DFT results

According to HSE06 on r2SCAN geometries, an O atom (bonded to 1 In, 1 Ga and 2 Zn; 2.68 Å from the defect) at interstitial H (charge -1; as a hydroxyl; nearest metals In at 2.5 Å, Zn at 2.5 Å, In at 2.8 Å, Ga at 2.9 Å and In at 3.0 Å) in InGaZnO4 in a low-density amorphous state at 4.75 g/cm³ (remark: such values missed their lab check; a learned potential made the glass; metals trap two of the electrons, and in HSE06 such forms are almost never as stable as charge +1) has a quadrupole coupling C_Q of ¹⁷O of 3.36 MHz.